transition-state theory on optB88-vdW//r²SCAN+rVV10 gives the reaction SiH3(NSi2H6) → SiH3* + NSi2H6* at a full inhibitor layer of butanethiol (bound by BuSH → C4H9S* + ½ H2; 6.1 per nm²), less one molecule per cell, on Cu (111), bare (1.48 nm² surface unit cell, gas-phase pressure of 10 Pa) (remark: not checked against measurements; from a constrained structure, not a true saddle; the inhibitors move aside, over an unknown barrier; with estimated vibrations) a log10 of the rate constant from the adsorbed state in s⁻¹ at 250 °C of -16.5.
transition-state theory on HSE06-D3(BJ)//r²SCAN+rVV10 predicts that the reaction Hf(NEtMe)4 → HfC12H32N4(H)* (in which the surface's O-H bond parts, with what it took from the surface in brackets; Hf(NEtMe)4 = tetrakis(ethylmethylamido)hafnium) at a full inhibitor layer of butanethiol (bound by BuSH + OH* → C4H9S* + H2O; 3.3 per nm²), less one molecule per cell, on a-HfO2 with a surface OH coverage of 6.7 per nm² (1.19 nm² surface unit cell, gas-phase pressure of 10 Pa) (remark: not checked against measurements; from a constrained structure, not a true saddle; one patch of a glass that a learned potential made; the product can fall back, so it assumes a further step that takes 1 s; with estimated vibrations) has a common logarithm of the net per-site reaction rate in s⁻¹ at 150 °C, competition from other reactions ignored of 0.2, a common logarithm of the net per-site reaction rate in s⁻¹ at 250 °C, competition from other reactions ignored of -3.3 and a common logarithm of the net per-site reaction rate in s⁻¹ at 350 °C, competition from other reactions ignored of -5.7.
transition-state theory on optB88-vdW//r²SCAN+rVV10 gives the reaction WF6 → WF5* + F* at a full inhibitor layer of (dimethylamino)trimethylsilane (bound by SiMe3(NMe2) + H* → SiC3H9* + C2H7N; 2.7 per nm²) on a-Al2O3 with a surface OH coverage of 7.2 per nm² (1.11 nm² surface unit cell, gas-phase pressure of 10 Pa) (remark: not checked against measurements; one patch of a glass that a learned potential made; the slab has a lower form; with estimated vibrations) a log10 of the rate constant from the adsorbed state in s⁻¹ at 400 °C of 0.4.
r²SCAN+rVV10 predicts that tetrakis(ethylmethylamido)hafnium adsorbed on Si(110):H with one Si–H bond per top-layer atom (1.25 nm² supercell) (remark: crowded by its periodic images) has a shortest H–H distance between the molecule and the surface of 2.08 Å.
transition-state theory on optB88-vdW//r²SCAN+rVV10 predicts that MoCl5 adsorbed on a full inhibitor layer of trimethoxy(propyl)silane (bound by Si(nPr)(OMe)3 → SiC6H15O3* + ½ H2; 1.4 per nm²) on Co (0001), bare (1.47 nm² surface unit cell, gas-phase pressure of 10 Pa) (remark: not checked against measurements; with estimated vibrations) has a log10 of the equilibrium fractional coverage of the molecular (non-dissociated) precursor state at 400 °C, ignoring its reactions of 0.0.
ωB97M-V//r²SCAN+rVV10 gives the reaction Hf(MeCp)2Me(OMe) → Hf(MeCp)2(OMe)* + Me* (opening one of the surface's Si-N bonds; Hf(MeCp)2Me(OMe) = methoxo(methyl)bis(methylcyclopentadienyl)hafnium) on a-Si3N4 with 4.3 F/nm² and 4.3 NH/nm² (1.16 nm² supercell) (remark: r2SCAN+rVV10 missed its lab check on barriers; its edge-sharing tetrahedra may be unusually reactive; one patch of a glass that a learned potential made; the saddle may be that of another motion; the slab has a lower form) a transition-state energy relative to the adsorbed state of 1.33 eV and a transition-state energy relative to the separated reactants of 0.17 eV.
r²SCAN+rVV10 gives H2O adsorbed on a full inhibitor layer of ethanol (bound by EtOH + OH* → C2H5O* + H2O; 4.7 per nm²) on a-Ta2O5 with a surface OH coverage of 4.7 per nm² (1.27 nm² supercell) (remark: one patch of a glass that a learned potential made; the slab has a lower form) a dipole moment change per cell upon adsorption (positive end outward = positive) of 0.00 e Å, a ZPE correction to the adsorption energy of 0.11 eV and a ΔS_ads^harm at 250 °C, 1 bar of -151 J/(mol K).
transition-state theory on HSE06-D3(BJ)//r²SCAN+rVV10 predicts that the reaction Mo(CO)2(NO)* + H2 → MoH(CO)2(NO)* + H* (with that H on an atom that held the fragment) on amorphous WO3 with 4.1 OH per nm² (a model of tungsten's native oxide), carrying the product of O-H* + Mo(MeCp)(CO)2(NO) → O-Mo(CO)2(NO)* + MeCpH (1.46 nm² cell, gas at 10 Pa) (remark: not checked against measurements; a lower path may exist; includes a rearrangement of the surface; one patch of a glass that a learned potential made; the path was followed in a higher electronic state; the precursor's own reaction is doubtful; with estimated vibrations) has a log10 of the rate constant from the adsorbed state in s⁻¹ at 250 °C of 0.7.
transition-state theory on rev-vdW-DF2//r²SCAN+rVV10 predicts that the reaction [C2H4S2]H* + Ru(EtCp)2 → [C2H4S2]Ru(EtCp)* + EtCpH (Ru(EtCp)2 = bis(ethylcyclopentadienyl)ruthenium) at a full inhibitor layer of 1,2-ethanedithiol (bound by ethanedithiol → C2H5S2* + ½ H2; 3.4 per nm²) on clean TiN(100) (1.78 nm² surface unit cell, gas-phase pressure of 10 Pa) (remark: not checked against measurements; an unconfirmed saddle; other bonds change too; the reference layer relaxed to a lower form; with estimated vibrations) has an Arrhenius activation energy referenced to the adsorbed state at 250 °C of 2.32 eV, a log10 of the rate constant from the adsorbed state in s⁻¹ at 250 °C of -8.9, a lg(k_rev/s⁻¹), T = 250 °C of 2.0 and a log10 of the reactive sticking probability at 250 °C of -20.6.
transition-state theory on HSE06-D3(BJ)//r²SCAN+rVV10 predicts that the reaction O-[C4H12NSi]* + MoO2Cl2 → O-MoOCl2(O[C4H12NSi])* at a full inhibitor layer of bis(dimethylamino)dimethylsilane (bound by SiMe2(NMe2)2 + H* → SiC4H12N* + C2H7N; 2.0 per nm²) on model native oxide of Mo: a-MoO3, 4.1 OH nm⁻² (1.46 nm² surface unit cell, gas-phase pressure of 10 Pa) (remark: not checked against measurements; one patch of a glass that a learned potential made; the product can fall back, so it assumes a further step that takes 1 s; with estimated vibrations) has a common logarithm of the net per-site reaction rate in s⁻¹ at 250 °C, competition from other reactions ignored of -12.1, a common logarithm of the net per-site reaction rate in s⁻¹ at 400 °C, competition from other reactions ignored of -10.8 and a common logarithm of the net per-site reaction rate in s⁻¹ at 550 °C, competition from other reactions ignored of -11.4.
transition-state theory on r²SCAN+rVV10 predicts that tetrakis(dimethylamido)hafnium adsorbed on a full inhibitor layer of (dimethylamino)trimethylsilane (bound by SiMe3(NMe2) + H* → SiC3H9* + C2H7N; 2.8 per nm²), less one molecule per cell, on hydroxylated wurtzite ZnO(0001), with 5.6 bridging OH per nm² (1.44 nm² cell) (remark: not checked against measurements; the polar slab has an unscreened field; with estimated vibrations) has an activation energy of non-dissociative desorption at 250 °C (Arrhenius) of 1.91 eV, a log₁₀ of the Arrhenius prefactor for desorption of the intact molecule, in s⁻¹, at 250 °C of 24.5, a log10 of the rate coefficient for molecular desorption in s⁻¹ at 150 °C of 1.8, a log10 of the rate coefficient for molecular desorption in s⁻¹ at 250 °C of 6.2 and a log10 of the rate coefficient for molecular desorption in s⁻¹ at 350 °C of 9.1.
transition-state theory on r²SCAN+rVV10 predicts that the reaction C2H5O* → C2H4O + H* at a full inhibitor layer of ethanol (bound by EtOH → C2H5O* + H*; 5.1 per nm²) on bare C54 TiSi2(001) surface (1.57 nm² supercell) (remark: this method missed its lab check on layers' densities and losses; a lower path may exist; the loss may only thin the layer; the slab has a lower form; with estimated vibrations) has a common logarithm of the net per-site reaction rate in s⁻¹ at 150 °C, competition from other reactions ignored of -8.5, a common logarithm of the net per-site reaction rate in s⁻¹ at 250 °C, competition from other reactions ignored of -3.8, a common logarithm of the net per-site reaction rate in s⁻¹ at 350 °C, competition from other reactions ignored of -0.8 and a common logarithm of the net per-site reaction rate in s⁻¹ at 450 °C, competition from other reactions ignored of 1.2.